When WNi3Ga2 intermetallic (P4/mmm) is calculated with PET-OMat-S (machine-learned potential), the volume per atom is 12.7 Å³/atom.
We ran PBEsol+U+D3(BJ)-ATM on ZnGa2Te2Se2 (C2) (remark: doubtful) and found that its direction-averaged optical dielectric constant is 9.854 and its mean long-wavelength refractive index is 3.139.
When ZnSiP2 (Pna2_1) is calculated with r²SCAN, the ρ_calc is 3.405 g cm⁻³, the ⟨dNN⟩ is 2.273 Å, the lattice constant a is 6.458 Å, the b lattice parameter is 7.568 Å, the unit-cell edge length c is 6.203 Å and the mean distance between the phosphorus site and the 2 closest atoms is 2.255 Å. When ZnSiP2 (I-42d) is measured, the density is 3.39 g/cm³ (X-ray).
When YPd2Al3 intermetallic (P6/mmm) is calculated with PET-OMAD-S (machine-learned potential), the lowest zone-center optical phonon frequency (negative if imaginary) is 104.0 cm^-1.